compound & space group & functional & formation energy [eV per atom] \\
\hline
Hf4RhZn3 & P4/mmm & DFT (r2SCAN) & -0.39 \\
C16H6N4O4 & P2_1, no. 4 & r2SCAN+rVV10 & 0.06 \\
Sr8RhAu2In & P2/m, no. 10 & DFT (r2SCAN) & -0.39 \\
NaIn2PaTe4 & P2/m, no. 10 & r2SCAN+rVV10 & -0.71 \\